NbWMo$_2$ (Pm, no. 6), (001) plane strained biaxially by +2%, remaining dimensions unchanged
functional: GGA-PBEsol
average nearest-neighbour interatomic distance: 2.741 Å
shortest Mo nearest-neighbour distance: 2.739 Å
maximum distance from Mo to its first-shell neighbors: 2.807 Å

Cs$_2$PbSnBr$_6$ (P4/mmm, no. 123), in the Cs$_2$PbSnI$_6$ lattice
functional: GGA-PBE
average nearest-neighbour interatomic distance: 3.398 Å
mean distance between the bromine site and the 2 closest atoms: 3.179 Å

C14 Laves phase TiFe2 (P63/mmc), +3% uniaxial strain along [11-20], other dimensions held
functional: GGA-PBEsol
average nearest-neighbour interatomic distance: 2.434 Å
shortest Fe nearest-neighbour distance: 2.275 Å
maximum distance from Fe to its first-shell neighbors: 2.447 Å

LiBaGaF$_6$ (P$\bar{3}$1c, no. 163), uniaxial strain ∥ [0001]: +1%, transverse dimensions constant
functional: GGA-PBE
average nearest-neighbour interatomic distance: 2.030 Å
shortest Ga nearest-neighbour distance: 1.935 Å
maximum distance from Ga to its first-shell neighbors: 1.935 Å

SnMoSe$_4$ (P2/m, no. 10), in the SnMoS$_4$ lattice
functional: rev-vdW-DF2
average nearest-neighbour interatomic distance: 2.542 Å
mean distance between the selenium site and the 3 closest atoms: 2.613 Å

TaMoS$_3$Se (P3m1, no. 156), (0001) plane strained biaxially by +1.6%, remaining dimensions unchanged
functional: rev-vdW-DF2
average nearest-neighbour interatomic distance: 2.477 Å
shortest Ta nearest-neighbour distance: 2.478 Å
maximum distance from Ta to its first-shell neighbors: 2.481 Å

Ag$_2$AuSn (Fm$\bar{3}$m, no. 225), in the Ag$_2$NiSn lattice
functional: GGA-PBEsol
average nearest-neighbour interatomic distance: 2.770 Å
mean distance between the gold site and the 8 closest atoms: 2.770 Å

ordered Ta$_{0.5}$Nb$_{0.5}$N (Pmm2, no. 25), (010) plane strained biaxially by +2%, remaining dimensions unchanged
functional: GGA-PBE
average nearest-neighbour interatomic distance: 2.260 Å
shortest Nb nearest-neighbour distance: 2.268 Å
maximum distance from Nb to its first-shell neighbors: 2.303 Å

CuBiO$_2$ (R$\bar{3}$m, no. 166), in the NaBiO$_2$ lattice
functional: GGA-PBE
average nearest-neighbour interatomic distance: 2.489 Å
mean distance between the copper site and the 6 closest atoms: 2.517 Å

PbIn$_2$Te$_4$, free-standing 2D crystal
functional: r2SCAN meta-GGA
average nearest-neighbour interatomic distance: 3.022 Å
z$_{max}$ − z$_{min}$ of the atomic positions: 10.86 Å
unit-cell edge length a: 4.339 Å
mean distance between the indium site and the 6 closest atoms: 3.037 Å

Mg$_2$Zn$_3$S$_3$Se$_2$ (Cm, no. 8), in the Cd$_2$Zn$_3$S$_3$Se$_2$ lattice
functional: GGA-PBE
average nearest-neighbour interatomic distance: 2.459 Å
mean distance between the magnesium site and the 4 closest atoms: 2.536 Å

ZrTe$_2$O$_8$, free-standing 2D crystal, in the ZrMo$_2$O$_8$ lattice
functional: GGA-PBEsol
average nearest-neighbour interatomic distance: 1.845 Å
z$_{max}$ − z$_{min}$ of the atomic positions: 7.384 Å
mean distance between the tellurium site and the 4 closest atoms: 1.832 Å

Sn$_5$MgO$_6$ (P4mm, no. 99), (001) plane strained biaxially by +1.6%, remaining dimensions unchanged
functional: r²SCAN+D3(BJ)
average nearest-neighbour interatomic distance: 2.172 Å
shortest O nearest-neighbour distance: 1.981 Å
maximum distance from O to its first-shell neighbors: 2.261 Å

RuCo$_4$Si$_{10}$ (Immm, no. 71), (001) plane strained biaxially by +1.5%, remaining dimensions unchanged
functional: GGA-PBE
average nearest-neighbour interatomic distance: 2.352 Å
shortest Co nearest-neighbour distance: 2.340 Å
maximum distance from Co to its first-shell neighbors: 2.362 Å

SbAsSeTe2, sheet, on the lattice of SbScSeTe2
functional: GGA-PBEsol
average nearest-neighbour interatomic distance: 2.870 Å
z$_{max}$ − z$_{min}$ of the atomic positions: 6.740 Å
mean distance between the arsenic site and the 6 closest atoms: 2.825 Å

Ti$_2$Sn$_2$SSe$_7$, free-standing 2D crystal
functional: GGA-PBEsol
average nearest-neighbour interatomic distance: 2.532 Å
z$_{max}$ − z$_{min}$ of the atomic positions: 3.158 Å
unit-cell edge length a: 7.130 Å
b-axis lattice constant: 12.98 Å
mean distance between the titanium site and the 6 closest atoms: 2.553 Å

Ag$_3$Sn (P$\bar{6}$m2, no. 187)
functional: DFT-LDA
remark: doubtful
average nearest-neighbour interatomic distance: 2.846 Å

KBe2BO3F2 (R32), +1.6% uniaxial strain along [11-20], other dimensions held
functional: GGA-PBEsol
average nearest-neighbour interatomic distance: 1.600 Å
shortest B nearest-neighbour distance: 1.378 Å
maximum distance from B to its first-shell neighbors: 1.381 Å

MgGeO$_3$ (R$\bar{3}$, no. 148), in the MgTiO$_3$ lattice
functional: GGA-PBE
average nearest-neighbour interatomic distance: 1.951 Å
mean distance between the germanium site and the 3 closest atoms: 1.920 Å

TiTaAl$_6$ (Cmmm, no. 65), (001) plane strained biaxially by +3%, remaining dimensions unchanged
functional: DFT-LDA
average nearest-neighbour interatomic distance: 2.674 Å
shortest Ta nearest-neighbour distance: 2.678 Å
maximum distance from Ta to its first-shell neighbors: 2.912 Å

TiGaSb (Fdd2, no. 43), (010) plane strained biaxially by +2.4%, remaining dimensions unchanged
functional: GGA-PBEsol
average nearest-neighbour interatomic distance: 2.745 Å
shortest Ti nearest-neighbour distance: 2.733 Å
maximum distance from Ti to its first-shell neighbors: 3.507 Å

Fe2CoPt5Ni2 (P4mm), +1% biaxial strain in the (100) plane, other dimensions held
functional: GGA-PBE
average nearest-neighbour interatomic distance: 2.681 Å
shortest Pt nearest-neighbour distance: 2.653 Å
maximum distance from Pt to its first-shell neighbors: 2.740 Å

corundum-type Mg$_4$Ta$_2$O$_9$, (11$\bar{2}$0) plane strained biaxially by +2.4%, remaining dimensions unchanged
functional: r2SCAN meta-GGA
average nearest-neighbour interatomic distance: 1.982 Å
shortest Ta nearest-neighbour distance: 1.910 Å
maximum distance from Ta to its first-shell neighbors: 2.150 Å

Sn$_3$GeSi$_2$N$_8$ (Pm, no. 6), (001) plane strained biaxially by -3.6%, remaining dimensions unchanged
functional: GGA-PBEsol
average nearest-neighbour interatomic distance: 1.845 Å
shortest Sn nearest-neighbour distance: 1.970 Å
maximum distance from Sn to its first-shell neighbors: 2.104 Å